Calculated properties

ZrTi4N5 (I4/m), +1.2% uniaxial strain along [100] | PET-MAD-S 1.6 (machine-learned potential) | strain energy per atom: 1.744 meV per atom | uniaxial stress σ (positive in tension): 4.708 GPa